Computed values

crystal  symmetry  system  method  result
La1 Sc1 Se2(11-20) surface  R-3m  11.9 Å film  DFT (LDA)  DOS near EF (about ±0.2 eV) 0.546 states/eV per atom
Cu13 Ni2  P-1  -  DFT-PBEsol  K0 177 GPa